Calculated properties

Compound & Symmetry & Functional & Volume [Å³ per atom] \\
\hline
CoLiB4 & Pbam & r²SCAN & 8.1 \\
TiV5B8 & P-4m2 & r²SCAN & 8.6 \\
HfGeVN4 & P4122 & r²SCAN & 11.0 \\
Hf4CoBaK3O12 & P3m1 & r²SCAN+rVV10 & 13.4 \\